Computed values

Q: What does PBEsol give for fcc Ni?
A: The mean spin polarisation of a current that phonons alone scatter is 74 %, the largest spin polarisation along any direction of a current that phonons alone scatter is 74 %, the size of the mean spin polarisation of a current that phonons alone scatter is 74 % and the phonon-limited resistivity at 300 K along the best direction is 1.68 μΩ cm.